Calculated properties

- 4H-polytype SiC(000-1) covered by H, reaction SiH2(g) + H* → SiH3* (insertion in a surface bond) at a surface C atom, 0.98 nm² cell: RPBE//r2SCAN+rVV10 (remark: not checked against measurements; a structure isn't fully relaxed) ΔETS with reactants at infinite separation as reference 0.58 eV